O vacancy near the interface of a-HfO$_2$ on ML WS$_2$, 6.1 Å into the amorphous HfO2 from interface 2, at a site bonded to 3 Hf; HISS (remark: one site in one model; one charge is only metastable; the same calculation in HSE06 missed its lab check); transition level above valence band of monolayer WS2 (+1/0): 2.86 eV